Computed values

* ZnO in P6$_3$mc: r2SCAN electron band mass 0.18 mₑ; vs measured: ZnO (wurtzite, P63mc): electron mass = 0.28 m_e (isotropic)